Calculated properties

| compound | space group | case | theory | Si-Zn bond length (4 nearest Zn atoms) [angstrom] | Si–Zn bond-stretching stiffness for each of the 4 Zn atoms closest to Si [eV/Å²] |
|---|---|---|---|---|---|
| ZnTe | F-43m | Si on Te's site, charge -2 | DFT-r2SCAN | 2.32 | 7.4 |